Calculated properties

scandium rhodium oxide (ScRhO<sub>3</sub>) (R-3, No. 148), nonmagnetic calculation by r2SCAN => ΔH<sub>f</sub> -2.31 eV/atom
monoclinic SbI<sub>3</sub> by r2SCAN+D4 => magnetic moment 0.00 μ_B/atom